crystal; space group; system; theory; remark; isotropic ¹³⁹La hyperfine coupling a [MHz]; axial ¹³⁹La hyperfine coupling b (A∥ = a + 2b) [MHz]
hexagonal La2O3; P-3m1; F on O's site next to Sr on La's site, charge +1, spin 1/2, on the O site with 6 La at a mean 2.73 Å, about C1 symmetry, nucleus: La with 7 O at 2.31 to 2.83 Å, 2.83 Å from the atom with the most spin; PBEsol on HSE06 geometries; "a lower, rearranged state exists; the isotropic part lacks core polarization"; -13.8; 1.04